Computed values

| formula | symmetry | case | experiment | functional | remark | CBM effective mass [m_e] |
|---|---|---|---|---|---|---|
| Ba2SrTi3O9 | Amm2 | -4.5% biaxial strain in the (010) plane, other dimensions held | - | GGA-PBEsol | - | 0.51 |
| monoclinic Li4Nb4SO7 | Cm, monoclinic | (001) in-plane biaxial strain of +0.75% | - | BEEF-vdW | - | 2.49 |
| tetragonal Li4HfS4 | I-42m, tetragonal | - | - | GGA-PBEsol | - | 0.68 |
| Mg2Nb2O7 | C2/m | - | - | r2SCAN meta-GGA | - | 1.98 |
| Mg3MnO4 | Cmmm | - | - | HSE06 hybrid DFT | - | 0.34 |
| Mg2Pb3S4Se | Imm2 | - | - | GGA-PBEsol | - | 0.80 |
| Fr2HfH6 | P-3m1 | - | - | r2SCAN meta-GGA | doubtful | 1.25 |
| triclinic C6H11NSe5 | P1, triclinic | pressure: 4 GPa | - | r2SCAN+D3(BJ)-ATM | - | 1.12 |
| cubic Tl2SnF6 | Fm-3m, cubic | - | - | GGA-PBEsol | - | 0.66 |
| hexagonal SrLiAs | P6_3/mmc, hexagonal | - | - | DFT-LDA | doubtful | 0.15 |
| trigonal GeSn4S7Se3 | P3m1, trigonal | - | - | r2SCAN+rVV10 | - | 0.50 |
| Bi2Sb2STe5 | R3m | +2% uniaxial strain along [11-20] | - | rev-vdW-DF2 | doubtful: the gap is so narrow that the bands may be inverted | 0.16 |
| tetragonal ZrSiSe4 | I4_1/amd, tetragonal | - | - | DFT-LDA | - | 0.23 |
| S | Cmcm | at 4.5 GPa | - | r2SCAN meta-GGA | - | 0.51 |
| monoclinic RbTlCu4Cl4I2 | Pm, monoclinic | - | - | HSE06 hybrid DFT | - | 0.66 |
| monoclinic GaAlN2 | Cm, monoclinic | (100) in-plane biaxial strain of +1.5% | - | GLLB-SC | - | 0.25 |
| rhombohedral Hg3Zn4Te7 | R3m, rhombohedral | R3m configuration, 43% heteroatomic pairs | - | r2SCAN meta-GGA | - | 0.05 |
| trigonal Sr2SeI2 | P-3m1, trigonal | - | - | DFT-LDA | - | 0.55 |
| tetragonal WO3 | P4/nmm, tetragonal | - | WO3 (P21/c): electron mass = 0.9 m_e (298 K, approximate value) | GGA-PBEsol | doubtful | 0.24 |
| YScGaN3 | Imm2 | - | - | GGA-PBEsol | - | 0.34 |
| Cs2Eu2AsSb | P4mm | - | - | PBEsol+D3(BJ)+U+SOC | doubtful | 1.25 |
| trigonal Ga4AlBP6 | P3m1, trigonal | - | - | MGGAC | - | 0.24 |
| Ga2SeS | P2/m | +0.5% uniaxial strain along [010] | - | AK13 | - | 0.48 |
| monoclinic C6Cl4O2 | P2_1/c, monoclinic | - | - | DFT-LDA | doubtful | 3.75 |
| La2Sn2O7 | Fd-3m | -1% uniaxial strain along [001] | - | r2SCAN meta-GGA | - | 0.36 |
| orthorhombic BaAgCuSe2 | Cmme, orthorhombic | - | - | HSE12+SOC | doubtful | 0.46 |
| ZrMoWO8 | Cm | at 3 GPa | - | DFT-LDA | doubtful | 1.52 |
| C14H6Mn2O6 | P-1 | at 1.5 GPa | - | LDA+U | doubtful | 5.70 |
| rhombohedral LaCdSbS | R-3m, rhombohedral | - | - | r2SCAN meta-GGA | - | 0.14 |
| orthorhombic K2Au2SnTe4 | C222, orthorhombic | - | - | r2SCAN meta-GGA | doubtful: the gap is so narrow that the bands may be inverted | 0.20 |
| orthorhombic BaSr3O3 | Imm2, orthorhombic | biaxially strained by +1% in the (001) plane, cell otherwise fixed | - | PBEsol+D3(BJ) | doubtful: the gap is so narrow that the bands may be inverted | 0.24 |
| wurtzite ZnSe | - | - | ZnSe (zincblende, F-43m): electron mass = 0.17 m_e (300 K, density-of-states) | HSE06 hybrid DFT | - | 0.13 |